According to DFT-PBEsol, Sn2ZnMgO6 (R3, No. 146) (-0.75% biaxial strain in the (0001) plane) has a mean electron effective mass of 0.24 m_e.